Calculated properties

[LAK on r²SCAN geometries] amorphous mixed oxide of indium, gallium and zinc in the atomic proportions 2:1:3, O atom (bonded to 1 In and 2 Ga; 3.34 Å from the defect) at interstitial H (charge -1; as a hydroxyl; nearest metals Zn at 2.3 Å, Zn at 2.4 Å, Ga at 2.7 Å, Zn at 2.9 Å and Ga at 3.0 Å) (remark: such values missed their lab check; a learned potential made the glass; it may ionize in a larger cell; metals trap two of the electrons, and in HSE06 such forms are almost never as stable as charge +1): quadrupole coupling C_Q of ¹⁷O = 5.00 MHz
[ωB97M-V//r²SCAN+rVV10] clean GaAs(111)B-2×2, neutral Bi atom on As's site, 1.66 nm² cell (remark: r2SCAN+rVV10 missed its lab check): segregation energy from the fifth atomic layer to an adatom's place (negative if favourable) = -1.12 eV, segregation energy from the fifth atomic layer to the top atomic layer (a site that bears an adatom) (negative if favourable) = -0.26 eV, segregation energy from the fifth atomic layer to the top atomic layer (a threefold site) (negative if favourable) = -0.63 eV, segregation energy from the fifth atomic layer to the third atomic layer (negative if favourable) = -0.05 eV
[HSE06] oxygen-vacancy–hydrogen complex near the interface of an amorphous Hf0.5Zr0.5O2 film on amorphous SiO2, 0.3 Å from interface 1 on the amorphous Hf0.5Zr0.5O2 side (remark: one site in one model; a metastable level; includes a wider rearrangement of the stack; its depth differs with its charge; this method missed its lab check): transition level above valence band of amorphous Hf0.5Zr0.5O2 (0/-1) = 3.34 eV
[ωB97M-V//ωB97X-D3(BJ)] bimolecular gas-phase abstraction step Br + Ga(C2H5)3 → Ga(C2H4)(C2H5)2 + HBr (remark: this method missed its lab check on activation energies; the saddle lies below the separated products): activation enthalpy at 298 K (from separated reactants, doublet path) = 8.0 kJ/mol
[transition-state theory on RPBE with r²SCAN+rVV10's prefactor] lone Mn adatom on the bare (010) face of NiSi (space group No. 62 in the Pnma setting, b shortest) (remark: the same calculation in r2SCAN+rVV10 missed its lab check on barriers; probably depends on the cell's size; the thin slab distorts; the surface is metastable, as it has a lower form): rate per path of hopping in the second easiest direction (25 °C) = 1.9e-10 s⁻¹, rate per path of hopping in the second easiest direction (100 °C) = 6.2e-06 s⁻¹, rate per path of hopping in the second easiest direction (250 °C) = 0.86 s⁻¹, rate per path of hopping in the second easiest direction (400 °C) = 620 s⁻¹
[transition-state theory with Eckart tunneling on PW6B95-D3(BJ)//ωB97X-D3(BJ)] gas-phase formation of SiCl(CH2CH3)3 and Zn(C2H5)(CH3) from SiCl(CH2CH3)2(CH3) and Zn(C2H5)2 via ligand exchange (remark: not checked against measurements; a lower saddle may exist): log10 of the rate constant in cm³ molecule⁻¹ s⁻¹ (100 °C, high-pressure limit) = -40.9, log10 of the rate constant in cm³ molecule⁻¹ s⁻¹ (200 °C, high-pressure limit) = -35.9, log10 of the rate constant in cm³ molecule⁻¹ s⁻¹ (300 °C, high-pressure limit) = -32.6, log10 of the rate constant in cm³ molecule⁻¹ s⁻¹ (400 °C, high-pressure limit) = -30.3
[HSE06] O vacancy with added F near the interface of monoclinic HfO2(001) on amorphous SiO2, 0.6 Å from interface 1 on the amorphous SiO2 side (remark: one site in one model; not checked against measurements): passivation reaction energy (negative if exothermic) exchanging atoms with F2 molecules (Fermi level at mid-gap of monoclinic HfO2) = -3.90 eV, passivation reaction energy (negative if exothermic) from HF, releasing 1/2 H2 (Fermi level at mid-gap of monoclinic HfO2) = -0.99 eV
[rev-vdW-DF2] SiH2 adsorbate on RuSi(110) in the CsCl structure, terminated by both Ru and Si, carrying 14.4 preadsorbed F per nm², in-plane cell area 0.97 nm² (remark: the surface itself rearranges; the layer rearranges into a lower form than its reference; an adsorbed state may be short-lived; the layer has a lower arrangement that the search missed; the search may have missed a lower arrangement of the layer; may include a further rebuilding of the surface; the layer is metastable): shortest bond from adsorbate Si to surface Ru = 2.38 Å, shortest bond from adsorbate Si to surface Si = 2.83 Å, longest Si-H bond length within the adsorbate = 1.49 Å
[HSE06 ΔSCF on r²SCAN geometries] bixbyite In2O3 in No. 206, Al_In-Mo_In, charge +3, on the In site with 6 O at 2.18 Å and the In site with 6 O at 2.13 to 2.23 Å, atom: Al with 5 O at 1.85 to 1.97 Å, part of the defect (remark: such values missed their lab check, which had only other elements): core-level Al 2p binding-energy shift (relative to Al on In's site at charge 0) = 1.00 eV
[RPBE//r²SCAN+rVV10] NH2/NH-terminated β-Si3N4(0001) (6.0 and 6.0 nm⁻², respectively), reaction Ta-N-H* + AlCl3 → Ta-N-AlCl2* + HCl (next cycle's ligand exchange; following N-H* + TaCl5 → N-TaCl4* + HCl and then N-TaCl4* + NH3 → N-TaCl3(NH2)* + HCl and then N-TaCl3(NH2)* + NH3 → N-TaCl2(NH2)2* + HCl and then N-TaCl2(NH2)2* + NH3 → N-TaCl(NH2)3* + HCl and then N-TaCl(NH2)3* + NH3 → N-Ta(NH2)4* + HCl; the grafted Ta is bonded to one NH of the surface), in-plane supercell area of 1.50 nm² (remark: not checked against measurements): adsorption energy before reaction (negative if bound) = -1.70 eV, reaction energy (from the separated reactants to the separated products) = -0.15 eV, reaction energy (from the separated reactants to the separated products, at the best site found) = -0.73 eV, reaction energy (from the separated reactants to the adsorbed products, before desorption) = -1.32 eV, desorption energy of the gaseous product = 1.17 eV
[r²SCAN + transition-state theory with r²SCAN vibrations] V_Mo on the Si-terminated C11b MoSi2(101) surface, without reconstruction, thermodynamically most stable termination (remark: this method missed its lab check on pure metals' adatoms; its lowest form is Si vacancy plus Si on Mo's site; a lower path may exist; may depend on the cell's size; may not be converged with the cell's size; uses lower magnetic states in which it wasn't relaxed; this ideal face wouldn't be stable in equilibrium): log10 of the defect's own diffusion coefficient in cm²/s at 300 °C (along [010]) = -24.3, log10 of the surface mass-transport diffusivity δD in cm³/s at 100 °C (along [010], stoichiometric crystal) = -51.6, log10 of the surface mass-transport diffusivity δD in cm³/s at 300 °C (along [010], stoichiometric crystal) = -36.5, log10 of the surface mass-transport diffusivity δD in cm³/s at 400 °C (along [010], stoichiometric crystal) = -32.3
[ωB97M(2) with measured sublimation enthalpies and rev-vdW-DF2's formation energy of the solid] the reaction Ni(CH2CHCH2)2(g) + 3 Al(CH3)3(g) → NiAl(s) + 2 Al(CH2CHCH2)(CH3)2(g) + 5 CH3(g) (remark: the same calculation in ωB97M-V missed its lab check): reaction enthalpy at 298 K = 7.87 eV
[r²SCAN] nitrogen-doped InAs (F-43m) with a dopant concentration of 2.8×10²⁰ atoms/cm³ (1.56% of the arsenic replaced), regular array of uncharged dopant atoms, r2SCAN+rVV10-optimized cell of the undoped host, spin-orbit effects omitted (remark: the same calculation in HSE06 missed its lab check; the doped cell's gap is inverted; the doped cell is a semimetal): calculated change in the band gap on doping (between the host-like band edges) = -0.169 eV
[HSE06 on r²SCAN geometries] amorphous In-Zn oxide (In:Zn = 1:2), O atom (bonded to 2 In and 2 Zn at 1.94 to 2.20 Å), defect-free, quenched sample 6 (remark: such values missed their lab check; a learned potential made the glass): quadrupole coupling C_Q of ¹⁷O = -2.18 MHz
[LC-ωPBE-D3(BJ)/SMD//B3LYP-D4] aqueous Y-O scission with HF as the etching species (YF2(H2O)-OY(OH)2(H2O) cluster for Y2O3), 3 additional explicit waters, etchant concentration 1 mol/L, via initial coordination of the entering group to the metal (remark: this method missed its lab check; includes the metal's uptake of water; the metal may hold too few waters; forms with a further bridge, which can be much lower, were left out): Gibbs energy of the intermediate relative to the separated reactants (with the bond whole and a new group other than water on the metal, 25 °C) = -118.8 kJ/mol, Gibbs energy of the second transition state relative to the separated reactants (Y-O breaks, 25 °C) = -90.2 kJ/mol
[r²SCAN-D4/SMD//B3LYP-D4] Si–Si bond scission by HF2⁻ in water for the silicon model cluster Si(SiH3)(OH)2–SiH3, 1 further explicit water, etchant at 1 mol/L, associative path (remark: this method missed its lab check; the change with temperature is unreliable; with so few waters the barrier may be far off): log10 of the Eyring rate per bond in s⁻¹ (80 °C, 1 mol/L of etchant) = 3.6
[LAK on r²SCAN geometries] amorphous In-Zn-O with In:Zn = 5:1, O atom (of a hydroxyl; neighbours In at 2.12 Å (which has 5 O), In at 2.21 Å (6 O); H at 0.993 Å; 0.99 Å from the defect) at interstitial H (charge +1; as a hydroxyl; nearest metals In at 2.6 Å, In at 2.7 Å, In at 2.8 Å, In at 2.9 Å and In at 3.1 Å) (remark: such values missed their lab check; a learned potential made the glass; the sign means little, as η is near 1): quadrupole coupling C_Q of ¹⁷O = -5.20 MHz, field-gradient asymmetry η = 0.99
[RPBE] in-plane Hf diffusion at the Rh(111)/TiN(111) coincidence interface (Ti-terminated TiN), 16:13 lattice match, 13.9° rotation, strains of -0.4% and -0.4% in TiN (remark: the same calculation in r2SCAN missed its lab check; an idealized interface; metastable, as the host can rebuild around the defect): migration barrier of the pair of substitutional Hf and a vacancy on Rh sites (along [-101]) = 1.74 eV, migration barrier of the pair of substitutional Hf and a vacancy on Rh sites (along [1-21]) = 1.74 eV
[r²SCAN] interstitial oxygen near the interface between amorphous Al2O3 and the underlying amorphous SiO2, 0.9 Å deep in the amorphous Al2O3 measured from interface #2, number of Al bonds 4 for charge +2 e and 4 for charge -2 e (remark: one site in one model; the glass itself may hold the carrier; the defect moves or rebonds away from this site; the same calculation in HSE06 missed its lab check): transition level above valence band of amorphous Al2O3 (0/-2) = 0.53 eV
[harmonic transition-state theory on rev-vdW-DF2] Ir(CH2CHCH2)(CO)3* → Ir(CO)3* + CH2CHCH2* on NH-precovered Ir(211) (7.7 NH/nm²), in-plane cell area 1.82 nm² (remark: this method missed its lab check on clean surfaces' barriers; the barrier may be far too high, as the path may not begin at the reactant's lowest pose; may be too fast, as any rise to the separated fragments isn't counted): log10 of the reaction probability per collision from the gas (300 °C, if the layer doesn't block it) = 0.0
[RPBE on r²SCAN geometries] cubic RuTi in No. 221, nickel diffusion by exchange with a vacancy, substitutional on the Ti site, paired with V_Ti (remark: the same calculation in r2SCAN missed its lab check; an upper bound): activation energy of diffusion at a fixed vacancy concentration = 2.61 eV
[rev-vdW-DF2] reaction RuO(EtCp)* → RuO* + (EtCp)* on Ru(10-11) (remark: this method puts whole depositions too far uphill): reaction energy (each species adsorbed separately) = -0.37 eV
[B3LYP-D4/C-PCM] first transition state in the aqueous cleavage of the B-O bond of B(OH)2-OSi(OH)3 (a cluster model of borosilicate glass) by HF2⁻, 1 further explicit water, etchant at 1 mol/L, associative path; at this point: B-F forms and H transfer: B-O distance (bond to the leaving group) = 1.395 Å, magnitude of the imaginary frequency = 277 cm-1, B-F distance (forming bond) = 1.935 Å, angle between the forming bond and the bond to the leaving group = 99 degrees
[r²SCAN] orthorhombic Ni2Si in No. 62, Cd in solid solution, rich limits from the elemental reference phases or the onset of spontaneous vacancy formation, neglecting secondary compound phases (remark: this method missed its lab check): equilibrium activation energy of diffusion by Ni vacancies, from its most stable site (Ni-rich) = 4.27 eV, equilibrium activation energy of diffusion by Ni vacancies, from its most stable site (Si-rich) = 1.43 eV